First-principles data

Formula	Case	Theory	Remark	(+1/-1) charge transition level above the VBM of orthorhombic HfO2 [eV]
an O vacancy with added H near the interface of orthorhombic HfO2(100) on amorphous SiO2	0.7 Å into the orthorhombic HfO2 from interface 1	HSE06	one site in one model; this method missed its lab check	5.55